Computed values

HSE06-D3(BJ)//r2SCAN+rVV10 run on amorphous MoO3 with 4.1 OH/nm² (model of the native oxide on Mo), reaction Mo(NtBu)2(NMe2)2 → Mo(NtBu)2(NMe2)* + NMe2* (Mo(NtBu)2(NMe2)2 = bis(tert-butylimido)bis(dimethylamido)molybdenum), 1.46 nm² cell (remark: not checked against measurements; one patch of a glass that a learned potential made) finished: ΔE, separated reactants → adsorbed products = -1.86 eV